compound	space group	case	method	remark	result
AlLu$_2$Ni$_2$	Immm	r²SCAN geometry, a < b < c setting	PBEsol + Boltzmann transport with a constant mean free path	the same calculation in r2SCAN missed its lab check; so anisotropic that a polycrystal's value can lie far from the mean	apparent carrier density from the size of the mean Hall coefficient at 295 K 7.42 ×10²² cm⁻³; Hall mobility at 295 K per nm of mean free path 0.634 cm²/(V s)
the gas-phase reaction AsCl2(NHtBu) → AsCl2 + NHtBu	-	-	a collision-limit estimate on CCSD(T)//PBE0-D3(BJ)	not checked against measurements	log10 of an upper bound on the high-pressure rate constant in s⁻¹ (200 °C) -10.6; log10 of an upper bound on the high-pressure rate constant in s⁻¹ (300 °C) -5.3; log10 of an upper bound on the high-pressure rate constant in s⁻¹ (400 °C) -1.5
Si–O bond cleavage in Si(OH)$_3$-OSiH$_3$ (a cluster model of SiO$_2$) by HF$_2$⁻ in aqueous solution	-	no further explicit waters, etchant at 1 mol/L, associative path	PBE0-D3(BJ)/SMD//B3LYP-D4	this method missed its lab check; with so few waters the separated reactants lie too high, so the etchant seems too reactive	Gibbs energy of the reactant complex relative to the separated reactants (25 °C) -9.1 kJ/mol; Gibbs energy of the first transition state relative to the separated reactants (Si-F forms, 25 °C) 31.2 kJ/mol; Gibbs energy of the intermediate relative to the separated reactants (adduct, 25 °C) 17.9 kJ/mol; Gibbs energy of the second transition state relative to the separated reactants (Si-O breaks and H transfer, 25 °C) 31.7 kJ/mol; Gibbs energy of the product complex relative to the separated reactants (25 °C) -5.8 kJ/mol
the gas-phase dissociation MoFCl2⁻ → MoCl2⁻ + F	-	-	ωB97M-V//ωB97X-D3(BJ)	not checked against measurements	dissociation energy at 0 K 5.00 eV